Simulation summary

Crystal, Symmetry, Case, experimental value, Method, Remark, Result
silver gallium telluride, I-42d, +1.2% shear strain between [100] and [001], "unstrained AgGaTe2 (chalcopyrite, I-42d): band gap 1.35 eV", HSE, -, calculated smallest direct gap 1.187 eV; energy relative to the unstrained cell 0.345 meV/atom; shear stress 0.298 GPa
Cu2Au, Cmcm, -, -, LDA, -, density of states within about 0.2 eV of the Fermi level 0.310 states/eV per atom
ordered Mg0.6Zn0.4, P-3m1, -, -, HSEsol+SOC, -, calculated band gap 0.00 eV
Na3AgBr3I, Pm-3m, -, -, HSE, -, calculated band gap 2.79 eV
Ba3SrIn4N4, I4mm, -, -, SG4, -, formation energy -0.37 eV per atom
β-SrGeP2O8, -, +1% uniaxial strain along [010], -, r²SCAN, -, lattice constant a 7.818 Å; lattice constant b 5.142 Å; lattice constant c 7.326 Å; density 3.960 g/cm³; mean distance to the nearest neighbour 1.645 Å; shortest distance from Ge to its first shell of neighbours 1.825 Å
AgCo2Al3, P4/mmm, -, -, PET-OMat-S (machine-learned potential), without LO-TO splitting, highest zone-center phonon frequency 353 cm⁻¹
ScInN2, P3m1, -, -, PBEsol on HSE06 bands+SOC, -, "hole mobility at 300 K (in the basal plane) 26.84 cm²/(V s); hole mobility at 300 K (along c) 0.216 cm²/(V s); hole mobility at 300 K (along the stress) 26.84 cm²/(V s); hole mobility at 300 K (across the stress, on average) 13.53 cm²/(V s)"